Compound	Symmetry	Case	Functional	Remark	Result
carborundum	P63mc	Cu_Si at the C-core 90° Shockley partial in the basal plane, 4H polytype, Burgers vector 1/3⟨1-100⟩, line along ⟨11-20⟩, glide plane (0001), core structure: glide set, with the single-period reconstruction, one defect per 12.3 Å of line	dielectric-dependent r2SCAN hybrid on r2SCAN geometries	the same calculation in r2SCAN missed its lab check in Si	binding energy to the dislocation (positive if they attract, Fermi level at mid-gap, charge 0 at the core and -1 in the bulk) 1.20 eV
elemental silicon	Fd-3m	30° Shockley partial dislocation with an Li interstitial, Burgers vector 1/6⟨112⟩, line along ⟨110⟩, glide plane (111), core structure: glide set, with its core atoms paired along the line, one defect per 15.4 Å of line	r2SCAN	this method missed its lab check	binding energy to the dislocation (positive if they attract, Fermi level 0.14 eV above the valence band) 0.48 eV; binding energy to the dislocation (positive if they attract, Fermi level 0.73 eV above the valence band) 0.48 eV